{"compound": "cubic Mn2FeGe", "space_group": "F-43m", "method": "r²SCAN", "number of electrons in occupied 4p states per Ge atom": 3.4, "germanium 4p band centre (filled states only, Fermi level at zero) [eV]": -4.24}
{"compound": "orthorhombic HfCu7Al5", "space_group": "Imm2", "method": "r²SCAN", "number of electrons in occupied 5d states per Hf atom": 3.3, "hafnium 5d band centre (filled states only, Fermi level at zero) [eV]": -2.32, "number of electrons in occupied 3d states per Cu atom": 9.7, "copper 3d band centre (filled states only, Fermi level at zero) [eV]": -3.62, "number of electrons in occupied 3p states per Al atom": 2.5, "aluminum 3p band centre (filled states only, Fermi level at zero) [eV]": -3.96}
{"compound": "tetragonal BaSc2Bi2", "space_group": "I4/mmm", "method": "r2SCAN+rVV10", "number of electrons in occupied 6p states per Bi atom": 4.3, "bismuth 6p band centre (filled states only, Fermi level at zero) [eV]": -2.59}
{"compound": "monoclinic Ba4ScPu3O12", "space_group": "C2/m", "method": "r2SCAN+U", "number of electrons in occupied 5f states per Pu atom": 4.8, "band center ε_5f − E_VBM of occupied Pu states [eV]": -1.56, "number of electrons in occupied 2p states per O atom": 4.9, "band center ε_2p − E_VBM of occupied O states [eV]": -2.74}
{"compound": "LaCoZn2", "space_group": "Cmcm", "method": "r²SCAN", "number of electrons in occupied 3d states per Zn atom": 9.9, "zinc 3d band centre (filled states only, Fermi level at zero) [eV]": -7.25}
{"compound": "tetragonal La2Au3Zn4Al", "space_group": "P-4m2", "method": "r²SCAN", "number of electrons in occupied 5d states per La atom": 2.4, "lanthanum 5d band centre (filled states only, Fermi level at zero) [eV]": -2.38, "number of electrons in occupied 4f states per La atom": 0.2, "lanthanum 4f band centre (filled states only, Fermi level at zero) [eV]": -1.81, "number of electrons in occupied 5d states per Au atom": 9.7, "gold 5d band centre (filled states only, Fermi level at zero) [eV]": -5.01}
{"compound": "monoclinic Tl3PaV2Se6", "space_group": "C2/m", "method": "r2SCAN+rVV10", "number of electrons in occupied 3d states per V atom": 3.7, "band center ε_3d − E_VBM of occupied V states [eV]": -1.00, "number of electrons in occupied 4p states per Se atom": 4.5, "band center ε_4p − E_VBM of occupied Se states [eV]": -2.93}
{"compound": "tetragonal Rb2HgCl2F2", "space_group": "I4/mmm", "method": "r2SCAN+rVV10", "number of electrons in occupied 4p states per Rb atom": 6.0, "band center ε_4p − E_VBM of occupied Rb states [eV]": -8.81, "number of electrons in occupied 5d states per Hg atom": 9.9, "band center ε_5d − E_VBM of occupied Hg states [eV]": -4.72, "number of electrons in occupied 3p states per Cl atom": 5.7, "band center ε_3p − E_VBM of occupied Cl states [eV]": -1.52}
{"compound": "monoclinic Ba2RhOF6", "space_group": "Cc", "method": "r²SCAN", "number of electrons in occupied 2p states per F atom": 5.7, "band center ε_2p − E_VBM of occupied F states [eV]": -3.58}
{"compound": "rhombohedral La3Ni2Pt7", "space_group": "R-3m", "method": "r²SCAN", "number of electrons in occupied 5d states per La atom": 2.1, "lanthanum 5d band centre (filled states only, Fermi level at zero) [eV]": -3.33, "number of electrons in occupied 4f states per La atom": 0.2, "lanthanum 4f band centre (filled states only, Fermi level at zero) [eV]": -2.45, "number of electrons in occupied 3d states per Ni atom": 8.8, "nickel 3d band centre (filled states only, Fermi level at zero) [eV]": -1.75}
{"compound": "LiPd3Ga", "space_group": "Cmcm", "method": "r²SCAN", "number of electrons in occupied 4d states per Pd atom": 9.4, "palladium 4d band centre (filled states only, Fermi level at zero) [eV]": -2.99, "number of electrons in occupied 4s states per Ga atom": 1.2, "gallium 4s band centre (filled states only, Fermi level at zero) [eV]": -7.16, "number of electrons in occupied 4p states per Ga atom": 2.2, "gallium 4p band centre (filled states only, Fermi level at zero) [eV]": -3.71}
{"compound": "tetragonal YbBe2Si2", "space_group": "P4/nmm", "method": "r²SCAN", "number of electrons in occupied 5d states per Yb atom": 2.0, "ytterbium 5d band centre (filled states only, Fermi level at zero) [eV]": -4.51, "number of electrons in occupied 4f states per Yb atom": 13.7, "ytterbium 4f band centre (filled states only, Fermi level at zero) [eV]": -0.55, "number of electrons in occupied 3p states per Si atom": 2.6, "silicon 3p band centre (filled states only, Fermi level at zero) [eV]": -3.99}
{"compound": "TiCoGa", "space_group": "R3m", "method": "r²SCAN", "number of electrons in occupied 4p states per Ga atom": 2.6, "gallium 4p band centre (filled states only, Fermi level at zero) [eV]": -3.04}
{"compound": "cubic YAg3Ti4O12", "space_group": "Im-3", "method": "r²SCAN", "number of electrons in occupied 4d states per Ag atom": 9.5, "silver 4d band centre (filled states only, Fermi level at zero) [eV]": -3.31, "number of electrons in occupied 4d states per Y atom": 1.1, "yttrium 4d band centre (filled states only, Fermi level at zero) [eV]": -4.06, "number of electrons in occupied 3d states per Ti atom": 2.0, "titanium 3d band centre (filled states only, Fermi level at zero) [eV]": -4.66}
{"compound": "monoclinic HfVSi2O7", "space_group": "C2", "method": "r2SCAN+U", "number of electrons in occupied 5d states per Hf atom": 1.6, "band center ε_5d − E_VBM of occupied Hf states [eV]": -6.42, "number of electrons in occupied 3d states per V atom": 3.4, "band center ε_3d − E_VBM of occupied V states [eV]": -0.72, "number of electrons in occupied 3p states per Si atom": 0.9, "band center ε_3p − E_VBM of occupied Si states [eV]": -7.24}
{"compound": "tetragonal FeRhPd2", "space_group": "P4mm", "method": "r²SCAN", "number of electrons in occupied 3d states per Fe atom": 6.4, "iron 3d band centre (filled states only, Fermi level at zero) [eV]": -3.69, "number of electrons in occupied 4d states per Rh atom": 8.3, "rhodium 4d band centre (filled states only, Fermi level at zero) [eV]": -2.61, "number of electrons in occupied 4d states per Pd atom": 9.3, "palladium 4d band centre (filled states only, Fermi level at zero) [eV]": -2.74}
{"compound": "triclinic NaPuGe2Br8", "space_group": "P-1", "method": "r2SCAN+U", "number of electrons in occupied 6d states per Pu atom": 1.8, "number of electrons in occupied 5f states per Pu atom": 5.3, "band center ε_5f − E_VBM of occupied Pu states [eV]": -0.62, "number of electrons in occupied 4s states per Ge atom": 1.9, "band center ε_4s − E_VBM of occupied Ge states [eV]": -6.01, "number of electrons in occupied 4p states per Ge atom": 1.6}
{"compound": "Al8Ta6O27F", "space_group": "P1", "method": "r²SCAN", "number of electrons in occupied 3p states per Al atom": 0.6, "band center ε_3p − E_VBM of occupied Al states [eV]": -4.05, "number of electrons in occupied 5d states per Ta atom": 2.3, "band center ε_5d − E_VBM of occupied Ta states [eV]": -3.79, "number of electrons in occupied 2p states per O atom": 5.0, "band center ε_2p − E_VBM of occupied O states [eV]": -2.56}
{"compound": "tetragonal YBi2O4F", "space_group": "P4/mmm", "method": "r²SCAN", "number of electrons in occupied 4d states per Y atom": 1.1, "band center ε_4d − E_VBM of occupied Y states [eV]": -2.87, "number of electrons in occupied 6s states per Bi atom": 1.7, "band center ε_6s − E_VBM of occupied Bi states [eV]": -8.09, "number of electrons in occupied 6p states per Bi atom": 1.4, "band center ε_6p − E_VBM of occupied Bi states [eV]": -3.31}
{"compound": "monoclinic C26H19N3O6", "space_group": "C2", "method": "r2SCAN+rVV10", "number of electrons in occupied 2p states per N atom": 3.6, "band center ε_2p − E_VBM of occupied N states [eV]": -4.71}
{"compound": "orthorhombic PdPt5Ga2", "space_group": "Pbam", "method": "r²SCAN", "number of electrons in occupied 4p states per Ga atom": 2.1, "gallium 4p band centre (filled states only, Fermi level at zero) [eV]": -4.75}
{"compound": "tetragonal Co4Ir5", "space_group": "I4/mmm", "method": "r²SCAN", "number of electrons in occupied 3d states per Co atom": 7.7, "cobalt 3d band centre (filled states only, Fermi level at zero) [eV]": -2.70, "number of electrons in occupied 5d states per Ir atom": 7.9, "iridium 5d band centre (filled states only, Fermi level at zero) [eV]": -3.79}
{"compound": "monoclinic Ta8WMo2", "space_group": "C2/m", "method": "r²SCAN", "number of electrons in occupied 5d states per Ta atom": 4.0, "tantalum 5d band centre (filled states only, Fermi level at zero) [eV]": -1.94, "number of electrons in occupied 5d states per W atom": 5.0, "tungsten 5d band centre (filled states only, Fermi level at zero) [eV]": -1.96, "number of electrons in occupied 4d states per Mo atom": 5.4, "molybdenum 4d band centre (filled states only, Fermi level at zero) [eV]": -1.95}
{"compound": "NaTm(SO4)2", "space_group": "P21/m", "method": "r²SCAN", "number of electrons in occupied 5d states per Tm atom": 1.2, "band center ε_5d − E_VBM of occupied Tm states [eV]": -4.20, "number of electrons in occupied 3p states per S atom": 1.2, "band center ε_3p − E_VBM of occupied S states [eV]": -6.27, "number of electrons in occupied 2p states per O atom": 4.9, "band center ε_2p − E_VBM of occupied O states [eV]": -2.95}